Computed values

Crystal	Symmetry	System	Method	Remark	Result
gas-phase dissociation Sb(SiMe3)2 → Sb(SiMe3) + SiMe3	-	-	CCSD(T)//ωB97X-D3(BJ)	not checked against measurements	bond dissociation energy at 0 K 2.48 eV
elementary step SiH₂CH₃* → CH₃* + SiH₂* over the Si termination of hexagonal MoSi₂(101̄1)	-	-	RPBE//rev-vdW-DF2	the barrier may be far too high, as the path may not begin at the reactant's lowest pose	barrier height from the adsorbed reactant to the transition state 0.90 eV
Al₃C₅Zr₃	P6₃/mmc	r2SCAN-optimized geometry	PBEsol + Boltzmann transport with a constant mean free path	the same calculation in r2SCAN missed its lab check; so anisotropic that a polycrystal's value can lie far from the mean; numerically unsure, as it hardly conducts in one direction	apparent carrier concentration from the magnitude of the mean Hall coefficient at 295 K 1.21 ×10²² cm⁻³
InLuPt	P6̄2m	r2SCAN-optimized geometry	r2SCAN + Boltzmann transport with a constant relaxation time	this method missed its lab check on Hall coefficients for a constant mean free path; so anisotropic that a polycrystal's value can lie far from the mean	ordinary low-field Hall coefficient R_H for B ∥ a at 295 K (negative for electrons) 2.72 ×10⁻¹⁰ m³/C; ordinary weak-field Hall coefficient at 295 K with the field along the c axis (negative for electron-like carriers) 16.2 ×10⁻¹⁰ m³/C; orientation-averaged normal Hall coefficient at 295 K (low field, negative for n-type conduction) 7.22 ×10⁻¹⁰ m³/C
CH₂(ads) → CH(ads) + H(ads) on TiN(100) with mixed N/Ti termination	-	-	harmonic transition-state theory on r2SCAN+rVV10//rev-vdW-DF2	the same calculation in rev-vdW-DF2 missed its lab check on barriers	200 °C forward rate constant, log10(k/s⁻¹) 2.8; 300 °C forward rate constant, log10(k/s⁻¹) 4.6; 400 °C forward rate constant, log10(k/s⁻¹) 5.8; common logarithm of the rate constant of the back reaction in s⁻¹ per site, at 300 °C and unit coverages 9.0
F-covered Al(110) at a coverage of 8.9 F atoms/nm², starting from the clean surface	-	periodic surface cell, 0.90 nm² in area	RPBE//r2SCAN+rVV10	a rebuilt layer, which a real surface needn't reach; r2SCAN+rVV10 missed its lab check on level shifts	work function 5.36 eV; shift in work function (ΔΦ) caused by the surface modification 1.33 eV
gallium monoarsenide (GaAs)	-	-	HSE06 (partly with r2SCAN force constants) + Boltzmann transport (3- and 4-phonon scattering)	only informally compared with measurements	phonon thermal conductivity of the isotopically pure crystal at 300 K 47.4 W/m·K
BH₂OC(CH₃)(CHC(CH₃)(O))* → BH₂* + acac* on Co(0001)	-	acac: acetylacetonate	r2SCAN+rVV10//rev-vdW-DF2	not checked against measurements	surface reaction energy ΔE, each adsorbate in its own cell 0.36 eV
surface reaction CCCCC_ads → CCCC_ads + C_ads over Mo(321)	-	-	harmonic transition-state theory on RPBE//rev-vdW-DF2	-	200 °C forward rate constant, log10(k/s⁻¹) 5.8; 300 °C forward rate constant, log10(k/s⁻¹) 7.1; 400 °C forward rate constant, log10(k/s⁻¹) 8.0; common logarithm of the rate constant of the back reaction in s⁻¹ per site, at 300 °C and unit coverages 6.5
Ni segregant at the N-terminated Cu(111)/WC-type TaN(0001) coincidence interface	-	A = 0.66 nm² per solute, coincidence lattice of 4:3 surface meshes, azimuthal rotation 30°, TaN strained by -0.6% and -0.6%	RPBE	the same calculation in r2SCAN missed its lab check; an idealized interface, with no sites tried inside the TaN; the fracture surfaces are metastable	Rice-Wang change in cleavage work per impurity atom (negative when embrittling), impurity left on the TaN side of the cleaved interface 0.24 eV
α-cristobalite SiO₂(101) with 4.9 F atoms per nm²	-	etch step F2(g) → 2 F (near the surface, with no covalent bond to it), with none of the surface's bonds parted, where F isn't free, but shares its unpaired electron with O, 2.0 Å away (the first reaction of F2 near the Si-O back bond of (*O)SiF3; once the site has reacted with 2 HF), periodic surface cell, 1.63 nm² in area	transition-state theory on rev-vdW-DF2//r2SCAN+rVV10	r2SCAN+rVV10 missed its lab check on barriers; a spin crossing wasn't calculated; another bond may react more easily; its electronic state is in doubt	log10 r (r in s⁻¹ per free site) from the gas phase at 1 Torr, 25 °C -14.2; log10 r (r in s⁻¹ per free site) from the gas phase at 1 Torr, 250 °C -6.8; log10 r (r in s⁻¹ per free site) from the gas phase at 1 Torr, 600 °C -2.7
gas-phase ion-pair formation e⁻ + SiHMe2Cl → SiMe2Cl⁺ + H⁻ + e⁻	-	-	CCSD(T)//ωB97X-D3(BJ)	not checked against measurements	thermodynamic threshold (T = 0 K) 10.00 eV
4-atom Mo cluster on bare Si0.5Ge0.5(100), with buckled dimers (p(2×2))	-	unreacted adsorbed state	DFT (PBEsol)	the same calculation in r2SCAN+rVV10 missed its lab check; may include a change of the surface itself; an atom lies within the surface; a much lower form may have been missed; rests on an intact structure that is metastable against reacting with the surface; the heaped form may be barely stable, or a saddle; the flat form isn't level	energy of the heaped or upright form less the flat-lying form 0.85 eV
bare Si(100), with buckled dimers (p(2×2)) versus methylated amorphous SiO2 (a model of SiOCH), with 2.8 Si-CH3 and 1.4 OH per nm²	-	initial uptake of AsH3 with no inhibitor, at 10 Pa precursor	transition-state theory on rev-vdW-DF2//r2SCAN+rVV10 (no better than guessing on published processes)	this method missed its lab check on sticking probabilities; first steps on ideal surfaces, not a film's selectivity; one patch of a glass that a learned potential made; the limits are for a further step that takes 1 s or no time; the slab may have a lower form; this approach missed its lab check on selectivity	lower bound on log10 of the ratio of the uptake rate on bare Si to that on SiOCH at 400 °C 17.5; lower bound on log10 of the ratio of the uptake rate on bare Si to that on SiOCH at 500 °C 13.6; lower bound on log10 of the ratio of the uptake rate on bare Si to that on SiOCH at 600 °C 10.6; upper limit of the log10 uptake rate ratio, bare Si vs. SiOCH, at 400 °C 19.2; upper limit of the log10 uptake rate ratio, bare Si vs. SiOCH, at 500 °C 17.1; upper limit of the log10 uptake rate ratio, bare Si vs. SiOCH, at 600 °C 15.4
unsupported (101) nanosheet comprising 5 cationic layers of t-HfO₂ (P42/nmc)	-	orientation given for a 3.6 × 3.6 × 5.2 Å bulk cell, each surface carrying 5 adsorbed H₂O per 45 Å²	PBEsol on r2SCAN+rVV10 geometries	the same calculation in r2SCAN+rVV10 missed its lab check; it may have no barrier to the lower form; only metastable	γ_surf (mean of both faces, relative to the crystal and free H2O at 0 K) -0.67 J/m²; reaction energy per H₂O taken up by the bare film (negative if exothermic) -1.064 eV
TiO₂ in the rutile structure with Nd on 2 of the Ti sites and 1 O site left vacant in 16 formula units	-	lowest-energy arrangement identified, unstressed, P1, a ≤ b in the ideal rutile setting, single-domain constant-strain response at 0 K	DFT (PBEsol)	the same calculation in r2SCAN+rVV10 missed its lab check; the rutile cell is partly reconstructed; the rutile cell can't hold a distortion that may lower it; the cell is polar, so this may be a frozen ferroelectric's response; undoped rutile TiO2 comes out much too soft	smallest principal component of the static permittivity tensor 37.5; second-largest principal static dielectric constant 65.1; largest principal static dielectric constant 100
Si(100)-(2×1):Cl with one Cl on each dimer atom	-	etch step (*Si)GeCl3 + HCl(g) → *SiH + GeCl4(g) (HCl breaking the last Ge-Si back bond; once the site has reacted with 2 Cl2; Ge in place of the reacting Si atom), periodic surface cell, 1.18 nm² in area	r2SCAN+rVV10	includes the strain of a crowded layer	length of the newly formed Si-H bond in the product 1.47 Å
TiO₂ in the rutile structure	-	C2/c phase, (111) film at 25% of the coherency strain on WO₂, ideal rutile frame with a ≤ b	r2SCAN+rVV10	not checked against measurements	a-axis lattice constant 4.624 Å; cell length b 4.624 Å; cell parameter along the c axis 2.942 Å; formula unit volume V_fu 31.45 Å3; largest deviation of α, β or γ from 90° 0.9 °
borophosphosilicate glass with three B and two P to 14 Si (modelled as Si28B6P4O75)	-	one He atom	transition-state theory on rev-vdW-DF2 on r2SCAN+rVV10 geometries	not checked against measurements; the glass is a bond-switching model; uncertain by an order of magnitude or more; a real film may be far more permeable	log10 of the permeation coefficient in mol/(m·s·Pa) (low-pressure limit, 25 °C, median of 5 cells) -16.6; log10 of the permeation coefficient in mol/(m·s·Pa) (low-pressure limit, 200 °C, median of 5 cells) -15.2; log10 of the permeation coefficient in mol/(m·s·Pa) (low-pressure limit, 400 °C, median of 5 cells) -14.5; log10 of the permeation coefficient in mol/(m·s·Pa) (low-pressure limit, 900 °C, median of 5 cells) -13.8
gas-phase dissociation SiMe3(CH2tBu) → SiMe3 + CH2tBu	-	-	PBE0-D3(BJ)//ωB97X-D3(BJ)	not checked against measurements	bond dissociation energy at 0 K 3.58 eV
polar orthorhombic (space group No. 29) HfO₂ co-substituted with Y (6.25% of cation sites) and Si (3.12% of cation sites) plus compensating O-site vacancies (1.56% of O sites)	-	σ = 0, Hf₂₉Y₂SiO₆₃ SQS (one configuration), monodomain, direction 1 = longest axis, direction 3 = +P defined from the fluorite structure	DFT (PBEsol)	not checked against measurements	piezoelectric charge constant d33 -1.1 pm/V; piezoelectric charge constant d31 -1.4 pm/V; piezoelectric charge constant d32 -1.8 pm/V; piezoelectric charge constant d15 0.5 pm/V; piezoelectric charge constant d24 9.8 pm/V; effective d33,f of a film clamped by its substrate, along c -2.12 pm/V
gallium mononitride (GaN)	-	Sb_N center, charge +2, spin 1, about C1 symmetry, nucleus: N with 4 Ga at 1.90 to 1.98 Å, 3.25 Å from the atom with the most spin, mean of 2 alike	HSE06 hybrid DFT	the ground state is unsure	isotropic hyperfine parameter A_iso of ¹⁴N 5.63 MHz; b(¹⁴N) in A∥ = a + 2b 2.53 MHz; ¹⁴N quadrupole coupling constant e²qQ/h 0.54 MHz; quadrupolar asymmetry parameter η_Q 0.70; net unpaired spin inside the atomic Voronoi polyhedron 0.096 electrons; spin-up minus spin-down s occupation in the atom's PAW sphere 0.005 electrons
free-standing (001) slab of polar orthorhombic (Pca21) Hf₀.₅Zr₀.₅O₂ with 8 cation layers	-	clean slab, polar axis along c, alternating Hf/Zr layers, in-plane lattice constants optimized, areas and face polarity labels taken from the as-cut slab	PBEsol on r2SCAN+rVV10 geometries	not checked against measurements; the film left that phase as it relaxed, and what it became depends on the search	surface excess energy per unit area relative to the parent crystal, averaged over both sides 0.969 J/m²; total energy relative to the bulk m-phase (P21/c) 255.8 meV per cation; difference in vacuum energy level, positively poled face minus negatively poled face 0.01 eV
shorted metal-ferroelectric-metal structure of Pca2_1 Hf₀.₅Zr₀.₅O₂(001) with W(110) as top and bottom electrodes	-	8 cation layers thick, ordered alloy, bcc W strained to match the film, abrupt interfaces, single domain, polarization relative to cubic fluorite, 1/2 extra F per outermost cation at the top interface, P pointing away from that interface	PBEsol on r2SCAN+rVV10 geometries	not checked against measurements	top-contact Schottky barrier for electrons minus that of the stoichiometric contact -0.17 eV
the reaction Mo(N(CH3)2)2(NH)* → Mo(N(CH3)2)2* + NH* on Mo/N-terminated β-Mo2N(001)	-	-	rev-vdW-DF2	-	breaking Mo-N bond distance at the TS 3.18 Å; transition-state imaginary-mode wavenumber with immobile slab atoms, sign dropped 67 cm^-1; transition-state net Bader charge of the adsorbate -1.10 e; ΔZPE‡ (forward) -0.04 eV
polar orthorhombic (Pca21) HfO₂ with Ca on 3.12% of the cation sites and compensating vacancies on 1.56% of the O sites	-	uniform switching with polar-spacer interchange, (001) film, ε_biax = +3%, one quasirandom Hf₃₁CaO₆₃ cell	r2SCAN+rVV10	-	mean anion displacement between the two polarization states, relative to the cations 0.458 Å; average dynamical charge per anion along the switching path -1.82 e
monoclinic Hf₀.₅Zr₀.₅O₂, space group P21/c, doped with magnesium (3.12% of cation sites) and containing 1.56% compensating oxygen vacancies	-	epitaxially strained to the (001) plane of the polar phase at 0% biaxial strain, in its own lowest-energy orientation, single Zr₁₆Hf₁₅MgO₆₃ SQS	r2SCAN meta-GGA	not checked against measurements	smallest pseudocubic lattice constant 5.049 Å; intermediate pseudocubic lattice parameter 5.258 Å; long-axis lattice parameter of the pseudocubic cell 5.296 Å
amorphous ternary oxide containing indium and gallium in a mole ratio of 2 to 1	-	O atom (bonded to 3 In; 2.26 Å from the defect) at an O vacancy (charge +2; the missing O was bonded to 3 In and 1 Ga; nearest metals Ga at 2.1 Å, In at 2.2 Å, In at 2.6 Å, In at 2.6 Å and Ga at 3.3 Å)	r2SCAN meta-GGA	such values missed their lab check; a learned potential made the glass	C_Q(¹⁷O) 5.91 MHz; η_Q 0.68
Ni in fcc Rh at the Σ = 11 symmetric tilt boundary, GB plane (113), rotation axis [11̄0]	-	Rh substitutional site, 2.3 Å off the boundary plane, 1 solute/0.84 nm²	r2SCAN meta-GGA	this method missed its lab check	E_seg vs. substitutional solute in bulk Rh (E_seg < 0: segregation favored) 0.02 eV
Ru(CH₃CH)* → Ru* + CH₃CH* on the Ru(0001) surface	-	-	rev-vdW-DF2	-	breaking Ru-C bond distance at the TS 2.48 Å; transition-state imaginary-mode wavenumber with immobile slab atoms, sign dropped 217 cm^-1; transition-state net Bader charge of the adsorbate -0.36 e; ΔZPE‡ (forward) -0.05 eV
reaction chain-C6* → CCCCC* + C* on Si-terminated PtSi(011) (axes b < a < c)	-	chain-C6: a chain of bare carbon atoms	harmonic transition-state theory on RPBE//rev-vdW-DF2	-	200 °C forward rate constant, log10(k/s⁻¹) -17.1; 300 °C forward rate constant, log10(k/s⁻¹) -12.0; 400 °C forward rate constant, log10(k/s⁻¹) -8.4; common logarithm of the rate constant of the back reaction in s⁻¹ per site, at 300 °C and unit coverages 5.3
strained SiO₂ etching by OH⁻(aq) (ring cluster SiF₂O(SiH₂O)₂, Si-O bond broken at SiF₂-O)	-	microsolvated by 3 extra waters, 1 mol/L etchant, associative route	B3LYP-D4/C-PCM	this method missed its lab check	Gibbs free energy rise ΔG (25 °C, between the two barrier-defining points of ωB97M-V) 28.5 kJ mol⁻¹